Computed values

clean, distorted cubic TaN(100) surface, surface Ta atom (bonded to H and 5 N; 0.6 Å below the adsorbate-free surface's top heavy atom; one of 3 alike) beside reacted SiH3Cl (split into SiH2 (on N and Ta), H (on Ta) and Cl (on Ta)), coverage 0.65 × 10¹⁴ cm⁻² by PBEsol ΔSCF on r2SCAN+rVV10 geometries (remark: its lab check passed, but had no case like this; the thin slab distorts; the surface is metastable, as it has a lower form; the slab is probably too thin, so it may be 0.4 eV off; other products may be lower) -> core-level Ta 4f7/2 binding-energy shift (relative to the substrate's own line) -0.34 eV